{"formula": "amorphous Ga2O3", "case": "Ga atom (bonded to 4 O; 3.18 Å from the defect) at interstitial H (charge -1; as a hydroxyl; nearest metals Ga at 2.4 Å, Ga at 2.5 Å, Ga at 2.7 Å, Ga at 2.9 Å and Ga at 3.2 Å)", "xc": "r2SCAN", "remark": "such values missed their lab check; a learned potential made the glass; metals trap two of the electrons; includes a lasting rearrangement of the glass; the sign means little, as η is near 1", "C_Q(⁷¹Ga) [MHz]": -8.4, "asymmetry parameter η of the electric field gradient tensor": 0.98}
{"formula": "amorphous Ga-Zn-O with Ga:Zn = 1:1", "case": "Ga atom (bonded to 4 O; 3.80 Å from the defect) at an O vacancy with one H 3.9 Å away (charge -1; as H on metal; the missing O was bonded to 3 Ga; the metals nearest to the vacant site are Ga at 1.3 Å, Ga at 1.5 Å, Zn at 1.8 Å, Zn at 3.2 Å and Zn at 3.3 Å)", "xc": "LAK on r2SCAN geometries", "remark": "such values missed their lab check; a learned potential made the glass; metals trap two of the electrons", "C_Q(⁷¹Ga) [MHz]": 18.4}
{"formula": "amorphous In-Ga-O with In:Ga = 2:1", "case": "O atom (bonded to 4 In; 3.92 Å from the defect) at interstitial H (charge +1; as a hydroxyl; nearest metals In at 2.5 Å, In at 2.6 Å, In at 2.8 Å, Ga at 2.8 Å and In at 3.1 Å)", "xc": "HSE06 on r2SCAN geometries", "remark": "such values missed their lab check; a learned potential made the glass", "NQCC C_Q for ¹⁷O [MHz]": 2.25}
{"formula": "LiF(100) slab", "case": "ligand transfer F* + B(NMe2)3 → NMe2* + BF(NMe2)2, which hands NMe2 to a top Li atom (originally bonded to 5 F), 1.18 nm² cell", "xc": "HSE06-D3(BJ)//r2SCAN+rVV10", "remark": "not checked against measurements; a surface atom is also pulled from its site", "reaction energy to the adsorbed products, referenced to the separated reactants, excluding desorption [eV]": 2.00}
{"formula": "isolated Ir atom adsorbed on graphene at +1.5% biaxial strain", "xc": "PBEsol", "remark": "the same calculation in r2SCAN+rVV10 missed its lab check on metal adatoms", "energy of adsorption from the free atom (negative for stable adsorption) [eV]": -2.071}
{"formula": "cobalt (Co)", "sg": "Fm-3m, No. 225", "case": "close-packed step with a triangular microfacet (type B) between (111) terraces, unreconstructed, one layer high, from the vicinal (331) surface with terraces 5.0 Å wide", "xc": "PBEsol", "remark": "such dipoles came out smaller than the few measured ones", "step-edge dipole p_step per unit cell along the step (positive if the work function drops) [D]": 0.198}
{"formula": "diamond cubic silicon", "sg": "Fd-3m, No. 227", "case": "complex of Ga at a substitutional site and Ga at a substitutional site, net spin 1 μB at charge -1 and 0 μB at charge -2", "xc": "DD-r2SCAN", "remark": "the pair isn't bound at some charges", "(-/2-) defect level above the top of the valence band [eV]": 0.88, "(-/2-) defect level below the bottom of the conduction band [eV]": 0.27}
{"formula": "PdCl2 bulk phase", "sg": "Pnnm", "case": "etch reaction PdCl2(s) + 2 HI(g) → PdI2(g) + 2 HCl(g)", "xc": "rev-vdW-DF2//r2SCAN+rVV10", "remark": "only r2SCAN+rVV10 has a lab check's verdict; another spin state is close in energy", "overall reaction energy per atom removed [eV]": 1.40}
{"formula": "Sn–O bond-breaking reaction of the SnO2 model cluster Sn(OH)3-OSn(OH)3 with AcOH in water", "case": "3 further explicit waters, etchant at 1 mol/L, a path on which the metal first binds the new group", "xc": "ωB97M-V/SMD//B3LYP-D4", "remark": "this method missed its lab check; includes the metal's uptake of water; the metal may hold too few waters; forms with a further bridge, which can be much lower, were left out", "relative electronic energy of the pre-reactive complex (separated reactants set to zero) [kJ mol⁻¹]": -160.6, "electronic energy of the first saddle point (Sn–O bond formation) measured from the separated reactants [kJ mol⁻¹]": -150.3, "E_elec(TS2, Sn–O breaking and H transfer) − E_elec(separated reactants) [kJ mol⁻¹]": -140.1, "electronic energy of the exit-channel complex relative to the separated-reactant asymptote [kJ mol⁻¹]": -166.1}
{"formula": "aqueous cleavage of the In-O bond of In(OH)2(H2O)-OZn(OH)(H2O)2 (a cluster model of an oxide of In, Ga, Zn or Sn, such as IGZO or ITO) by acid hydrolysis with H3O⁺", "case": "3 further explicit waters, etchant at 1 mol/L, hydrolysis", "xc": "PBE0-D3(BJ)/SMD//B3LYP-D4", "remark": "this method missed its lab check; the change with temperature is unreliable; the metal has fewer neighbors than in many solids, so may react far more easily than its film; the metal may hold too few waters; ωB97M-V's barriers on metals are below measured ones; forms with a further bridge, which can be much lower, were left out", "log10 of the Eyring rate constant per bond (s⁻¹) at 80 °C and 1 M etchant": 8.1, "log10 of the Eyring rate constant per bond (s⁻¹) at 160 °C and 1 M etchant": 8.7}
{"formula": "Mo((CH3)3CN)2Cl2 adsorbed on Mo(110) precovered with 5.7 CH3 per nm²", "case": "1.75 nm² cell", "xc": "rev-vdW-DF2", "remark": "a ligand has nearly left the adsorbed molecule", "net charge of the adsorbed species by Bader analysis [e]": -1.62, "adsorbate-induced work function change [eV]": 0.25, "ω_max of the adsorbate (harmonic) [1/cm]": 3081}
{"formula": "amorphous In-Zn oxide (In:Zn = 2:1)", "case": "In atom (bonded to 6 O at 2.10 to 2.23 Å), defect-free, quenched sample 3", "xc": "LAK on r2SCAN geometries", "remark": "such values missed their lab check, which had only other elements; a learned potential made the glass", "indium-115 quadrupolar coupling C_Q [MHz]": 170}
{"formula": "AlN(10-10) with 1 ML OH atop surface Al and 1 ML H atop surface N (one per site)", "case": "band of the bend of OH bonded to Al (mixed with the Al-O stretch of OH bonded to Al; 3 modes per cell) at the reacting site before the step O-H* + Hf(NMe2)4 → O-Hf(NMe2)3* + HNMe2, 0.9 nm² cell", "xc": "rev-vdW-DF2", "remark": "not checked against measurements", "IR intensity per cell with the field normal to the surface [km/mol]": 52}
{"formula": "α-cristobalite SiO2(101) with 2.4 trimethylsilyl-capped oxygen atoms and 2.4 OH groups per nm²", "case": "band of the antisymmetric C-H stretch of CH3 bonded to Si (6 modes per cell) at the reacting site before the step O-H* + HfCl4 → O-HfCl3* + HCl, 1.6 nm² cell", "xc": "r2SCAN+rVV10", "remark": "such values missed their lab check in r2SCAN+rVV10; one of several forms of this termination", "harmonic freq. (intensity-weighted avg.) [1/cm]": 3107, "anharmonic vibrational frequency in the Morse approximation [1/cm]": 2980, "harmonic wavenumber after deuteration (H → D) [1/cm]": 2297}
{"formula": "Cu_Al substitutional defect at the coincidence-site interface of NiAl(110) and Ta-terminated WC-structured TaN(0001)", "case": "one solute atom per 1.51 nm², matched at 13:20 surface cells, rotated by 16.1°, TaN strained by 1.5% and -0.6%", "xc": "RPBE", "remark": "the same calculation in r2SCAN missed its lab check; an idealized interface, with no sites tried inside the TaN; the conductor would break within itself first", "free-surface minus interface segregation energy per solute atom (Rice-Wang, negative = embrittling), with the solute on the TaN fracture surface [eV]": 1.26}
{"formula": "the reactant complex of the gas-phase ligand exchange Sc(C2H5)2Br + Zn(C2H5)2 → Sc(C2H5)3 + Zn(C2H5)Br", "case": "singlet", "xc": "ωB97M-V//ωB97X-D3(BJ)", "remark": "not checked against measurements", "relative enthalpy at 298 K (vs. separated reactants) [kJ mol⁻¹]": -106.2}
{"formula": "otherwise clean AlAs(110)", "case": "reaction In(CH3)2* → InCH3* + CH3* (decomposition of an adsorbed fragment; the group's CH3 moves to a surface Al atom that is three or more bonds from its site, and its In atom bonds to a surface As atom that is two bonds from its site) at two bonded surface atoms (Al-CH3 and As-In(CH3)2), 1.36 nm² cell", "xc": "r2SCAN+rVV10", "remark": "this method missed its lab check on barriers", "E_act [eV]": 0.19, "reverse reaction barrier [eV]": 0.18}
{"formula": "step in which adsorbed C2H4 and adsorbed O react to give adsorbed CH2CH and adsorbed OH on Ir(100)", "xc": "harmonic transition-state theory on optB88-vdW//rev-vdW-DF2", "remark": "the same calculation in rev-vdW-DF2 missed its lab check on barriers", "log10 of the forward rate constant in s⁻¹ at 200 °C, per site at unit coverages": 2.7, "log10 of the forward rate constant in s⁻¹ at 300 °C, per site at unit coverages": 4.4, "log10 of the forward rate constant in s⁻¹ at 400 °C, per site at unit coverages": 5.6, "log10 k_b (s⁻¹ per site, unit coverages) at 300 °C": 1.7}
{"formula": "elementary step AlI3* → AlI2* + I* on the Al-terminated (110) surface of Al3Ta at a preadsorbed Al coverage of 17.2 nm⁻²", "case": "1.4 nm² cell", "xc": "optB88-vdW//rev-vdW-DF2", "remark": "the same calculation in rev-vdW-DF2 missed its lab check on clean surfaces' barriers", "activation barrier relative to the adsorbed reactant [eV]": 0.08, "TS energy vs. gas-phase reactant [eV]": -1.58, "transition-state energy relative to that on the clean surface, both referenced to the gas phase [eV]": 0.74}
{"formula": "elementary step SiH3Cl(ads) → SiH2Cl(ads) + H(ads) on CO-precovered (5.7 nm⁻²) δ-Ni2Si(100) with Ni termination, indexed in the b < a < c setting", "case": "1.05 nm² cell", "xc": "optB88-vdW//rev-vdW-DF2", "remark": "the same calculation in rev-vdW-DF2 missed its lab check on clean surfaces' barriers; the layer rearranges into a higher form than its reference, and a lower one may exist", "reverse activation barrier from the separately adsorbed products [eV]": 0.04, "TS energy vs. gas-phase reactant [eV]": -1.28, "transition-state energy relative to that on the clean surface, both referenced to the gas phase [eV]": 0.37}
{"formula": "the reaction Ta(CH3O)4(NH3)* → Ta(CH3OH)(CH3O)3(NH2)* on N-terminated ε-TaN(10-11)", "xc": "harmonic transition-state theory on rev-vdW-DF2", "remark": "this method missed its lab check on barriers", "log10 of the forward rate constant in s⁻¹ at 200 °C": 3.4, "log10 of the forward rate constant in s⁻¹ at 300 °C": 5.1, "log10 of the forward rate constant in s⁻¹ at 400 °C": 6.4, "300 °C reverse rate constant, log10(k/s⁻¹)": 8.5}
{"formula": "OH on Se's site in free-standing monolayer WSe2 (2H) under 2% biaxial compression", "xc": "HSE06", "remark": "such sites, shapes and spins missed their lab check", "spin magnetic moment per supercell, charge state +1 [μ_B]": 0.0, "spin magnetic moment per supercell, charge state 0 [μ_B]": 1, "spin magnetic moment per supercell, charge state -1 [μ_B]": 0.0}
{"formula": "N diffusion along the coincidence interface of Rh(111) with O-terminated α-quartz SiO2(0001)", "case": "matched at 13:4 surface cells, rotated by 13.9°, SiO2 strained by -1.5% and -1.5%", "xc": "RPBE", "remark": "the same calculation in r2SCAN missed its lab check; an idealized interface; some host atoms leave their sites in the lowest form", "E_seg relative to the most stable bulk Rh site (negative = bound) [eV]": -0.86}
{"formula": "niobium arsenide (NbAs)", "sg": "I4_1md, No. 109", "case": "unsupported (100) film with a thickness of 0.69 nm, made, 4 atomic layers, with 2.4 Cl atoms/nm² adsorbed in an ordered layer on the top face, 300 K, current along [001]", "xc": "PBEsol on rescaled r2SCAN geometries", "remark": "not checked against measurements; a slightly lower magnetic state may exist", "ballistic conductance normalised to width [G₀/nm]": 1.53, "ballistic conductance per unit area [×10¹⁵ S/m²]": 0.172, "area-normalized ballistic conductance relative to bulk": 7.76, "conductivity relative to bulk at the same constant relaxation time": 5.39}
{"formula": "HfO2:N,F in the polar Pca21 orthorhombic phase, 3.12% N and 3.12% F anion-site substitution", "case": "stress-free, Hf32O60N2F2 cell, uniform polarization reversal with the polar and spacer layers swapping roles", "xc": "r2SCAN+rVV10", "remark": "another path to the same state is lower", "volume per cation site (TS) [Å³]": 35.10, "computed E_gap (at the transition state) [eV]": 4.93}
{"formula": "the reactant complex of the gas-phase protolysis Ta(CH3)3Cl2 + HI → Ta(CH3)2Cl2I + CH4", "case": "singlet", "xc": "PW6B95-D3(BJ)//ωB97X-D3(BJ)", "remark": "not checked against measurements", "relative enthalpy at 298 K (vs. separated reactants) [kJ mol⁻¹]": -11.2}
{"formula": "tungsten semicarbide (W2C)", "sg": "P-31m, No. 162", "case": "Ir diffusing by the vacancy mechanism, on W's site, paired with a vacancy of W", "xc": "PBEsol on r2SCAN geometries", "remark": "not checked against measurements", "solute–vacancy binding enthalpy at 0 K (positive when the pair is bound) [eV]": 0.45}
{"formula": "beta-Si3N4", "sg": "P63/m", "case": "P on Si's site, charge -3, P relaxed off the site, like an interstitial beside a vacancy, no free-carrier scattering, 1e20 defects/cm³, averaged over directions", "xc": "HSE06 (partly with r2SCAN force constants) + T-matrix and Boltzmann transport", "remark": "the same calculation in r2SCAN missed its lab check on dopants that give free carriers; the defect's scattering is probably a little low; may not be converged in the phonon mesh; this method makes the pure crystal's conductivity far too high", "lattice thermal conductivity κ_L at 200 K [W m⁻¹ K⁻¹]": 123, "lattice thermal conductivity κ_L at 400 K [W m⁻¹ K⁻¹]": 64.7, "lattice thermal conductivity κ_L at 600 K [W m⁻¹ K⁻¹]": 46.5}
{"formula": "initially bare tetragonal SrTiO3(001), TiO2-ended, after adsorbing 7.4 HF per nm²", "case": "1.21 nm² cell", "xc": "r2SCAN+rVV10", "remark": "a rebuilt layer, which a real surface needn't reach", "surface-modification-induced change in vacuum level relative to the electrostatic potential at the slab center [eV]": 0.03}
{"formula": "pristine tungsten (110) substrate", "case": "O atom (in OH; bonded to H, and to 3 W of the surface) of the adsorbed product of the step H2O → OH* + H* (H2O dissociates at a bond to H), coverage 0.88 per nm²", "xc": "RPBE ΔSCF on r2SCAN+rVV10 geometries", "remark": "not checked against measurements; the product may have lower forms", "XPS chemical shift of O 1s vs. O bonded to 2 H in H2O(g) (adsorbate-free surface work function added) [eV]": -2.56}
{"formula": "the reaction SiH2Cl2* → SiH2Cl* + Cl* on Si-terminated Mo3Si(110) precovered with 3.0 CO per nm²", "case": "1.35 nm² cell", "xc": "harmonic transition-state theory on RPBE//rev-vdW-DF2", "log10 k_b (s⁻¹ per site, unit coverages) at 300 °C": 10.2, "log10(reaction probability per collision from the gas) at 300 °C, site blocking by the layer ignored": -2.4}
{"formula": "initially bare amorphous HfO2, then with 2.5 HF per nm² added", "case": "recoil ejection of OH from the surface, kick along the outward normal to the group OH as a whole, which has 3 O-Hf bonds to the surface and whose O lies 1.76 Å below the highest atom, 1.19 nm² cell at 0 K, one trajectory after a recoil of 8.592 eV", "xc": "r2SCAN molecular dynamics", "remark": "a learned potential made the glass", "OH kinetic energy perpendicular to the surface at 62.18 fs [eV]": 1.22, "OH kinetic energy perpendicular to the surface at 76.51 fs [eV]": 1.04}